crystal	symmetry	case	method	remark	result	expt.
ordered Zr0.5Ti0.5O2	I-4m2, tetragonal	-	PBEsol+D3(BJ)-ATM	-	directionally averaged hole effective mass (harmonic mean) 2.554 m₀	-
Ge3C	P3m1, trigonal	+2.25% shear deformation between [11-20] and [1-100]	MACE-MPA-0 (machine-learned potential)	-	energy relative to the unstrained structure 0.784 meV atom⁻¹; shear component of the stress tensor 0.650 GPa	-
tetragonal SnF2	-	-	DFT-LDA	-	theoretical smallest direct gap 3.635 eV	-
LiPO3	R3m	-	SevenNet-l3i5+D3(BJ) (machine-learned potential)	without LO-TO splitting	maximum zone-center phonon frequency (no LO-TO splitting) 1254 cm⁻¹	-
ordered Ge0.5Si2.5N4	Pm, monoclinic	-2.4% (001) biaxial strain	SevenNet-0+D3(BJ) (machine-learned potential)	-	average volume per atom 10 Å³ per atom	-
In2GaAsSb2	P3m1, trigonal	-	r2SCAN+rVV10	-	average volume per atom 30 Å³ per atom	-
Pd3NiGe2Si2	Pm, monoclinic	-	PET-OMat-S (machine-learned potential)	-	softest optical mode frequency at q = 0 (negative if unstable) 91.61 cm⁻¹	-
ReSSe	P-6m2, hexagonal	-	PBE+D3(BJ)	without LO-TO splitting	maximum zone-center phonon frequency (no LO-TO splitting) 345 cm⁻¹	-
Ba5Fe2RuO10	I4/mmm, tetragonal	-	PBE+U	-	average volume per atom 17 Å³ per atom	-
Mo2N	I41/amd	-	GGA-PBE	-	cell parameter a 4.252 Å; lattice constant c 8.016 Å; density 9.436 g/cc; mean nearest-neighbor separation 2.092 Å; minimum first-shell distance around Mo 2.092 Å; longest Mo–neighbour distance in the first coordination sphere 2.128 Å	a = 4.21, c = 8.06 Å (tetragonal), density 9.3 g/cm³ (β, tetragonal)
ordered Si0.5Ge0.5	R-3m, rhombohedral	-	PW91	-	theoretical band gap Eg 0.4 eV	Si0.5Ge0.5 (alloy, amorphous): optical gap 1.45 eV (film, hydrogenated a-Si,Ge:H, about 50 at.% Ge, glow discharge, Tauc plot)
211 MAX phase Nb2AlC	-	+1.5% (0001) biaxial strain	GGA-PBE	-	electronic density of states near the Fermi level (within about 0.2 eV) 0.419 states/eV per atom; energy relative to the unstrained structure 6.211 meV atom⁻¹; mean in-plane stress (negative in compression) 4.370 GPa	-
BiPb	R-3m, rhombohedral	-	GGA-PBEsol	-	Fermi-surface average of vF 13.38 10⁵ m/s	-
Nb2TiCrN4	P2/m, monoclinic	in the unit cell of Hf2TiCrN4	HSEsol	-	magnetic moment 0.0 μ_B/atom	-
ordered Ge0.5Si0.5SbCl	Pmm2, orthorhombic	-	PBE+D3(BJ)	-	average volume per atom 29 Å³ per atom	-
AlPO4	P21, monoclinic	-	GGA-PBE	-	minimum first-shell distance around Al 1.743 Å; longest Al–neighbour distance in the first coordination sphere 1.757 Å	-